With r²SCAN, we obtain for a neutral vacancy on the carbon sublattice (site 2 of 2) in tin carbide (SnC) (space group P63mc, No. 186) (simulation box of 32 atoms) a mean outward displacement of first-shell atoms from the defect site of -0.046 Å and a largest host-atom relaxation distance of 0.109 Å.